{"compound": "BaAgScSeS2", "space_group": "No. 11", "method": "r2SCAN meta-GGA", "ΔHf [eV/atom]": -1.8}
{"compound": "NaLiBe3O4", "space_group": "No. 12", "method": "r2SCAN meta-GGA", "ΔHf [eV/atom]": -2.5}
{"compound": "VO2F", "space_group": "No. 152", "method": "HSE06 hybrid DFT", "ΔHf [eV/atom]": -2.5}
{"compound": "MnCoNiGe", "space_group": "No. 11", "method": "r2SCAN meta-GGA", "ΔHf [eV/atom]": -0.3}